Computed values

- MnO3Ru in R-3, rhombohedral: HSE06 calculated band gap 1.15 eV
- Br2Sn in Pnma, orthorhombic: G0W0 with spin-orbit coupling calculated band gap 4.01 eV [experimental value: band gap = 3.4 eV]
- F6SnZr in Fm-3m, cubic: r²SCAN+rVV10 calculated band gap 4.54 eV
- Li2Pt in P63/mmc, hexagonal: r2SCAN calculated band gap 0.00 eV
- Br3CsLi2 in Immm, orthorhombic: DD-r²SCANH with spin-orbit coupling calculated band gap 7.22 eV
- ClHgO2Tl in C2/m, monoclinic: HSE06 calculated band gap 1.83 eV
- Cs2SrSn4 in C2/m: HSE06 calculated band gap 1.21 eV
- H2Mn in Fm-3m, cubic: r²SCANh calculated band gap 0.00 eV
- Cu2LiP2Y in P-3m1, trigonal: HSE06 calculated band gap 0.00 eV
- BeF4Li2 in Pnma, orthorhombic: r²SCAN0 calculated band gap 12.40 eV
- CdSb2 in I4122: r²SCAN+rVV10 calculated band gap 0.18 eV
- GdGeNaO6Ti in P21, monoclinic: r²SCAN+U calculated band gap 3.74 eV
- GeO4Th in P4/nbm, tetragonal: DD-r²SCANH with spin-orbit coupling calculated band gap 7.07 eV
- Li3Ti3O7 in R3: r2SCAN calculated band gap 0.24 eV
- LaNiTe in P63/mmc: PBE calculated band gap 0.00 eV
- ordered Bi2Te1.5Se1.5 in R3m, rhombohedral, start: r²SCAN: GW (G0W0 from r²SCAN) calculated band gap 0.67 eV